First-principles data

crystal, symmetry, case, theory, result
trigonal magnesium lead selenide (MgPb₂Se₃), P3̄m1, "S_Se (site 3 of 4), 1 in 18", HSE06, substitution energy 0.04 eV
cadmium mercury telluride (Cd₂HgTe₃), -, "(100)-cut slab, about 14 Å thick ({11-20} on the underlying hexagonal axes), with S for the outermost Te", HISS, calculated band gap 1.92 eV